Calculated properties

HSE06 hybrid DFT run on cubic CuBC4N4 (space group P-43m), -4.5% axial strain in the [001] direction (remark: without LO-TO splitting) finished: top zone-centre optical mode = 2371 cm-1
DFT (PBEsol) run on tetragonal Cs2CoClF5 (space group I4mm) (remark: doubtful) finished: θ_D from the mean sound velocity = 158.2 K
rev-vdW-DF2 run on monoclinic TiRhAu (space group C2/c) (remark: doubtful: it includes the strain energy of another functional's geometry) finished: formation energy from the elements = -0.55 eV per atom
OFR2 run on rhombohedral Zr3Bi2 (space group R-3m), keeping the Ti3Bi2 lattice finished: calculated energy gap = 0.00 eV